With HSE12, we obtain for HgNaSe (C2/m, #12) a computed smallest direct gap of 2.514 eV and a hole mass (harmonic mean over directions) of 0.502 m_e.
With LDA, we obtain for a sheet of Sb2SSeTe (Cm) (1 layer) a computed smallest direct gap of 0.798 eV.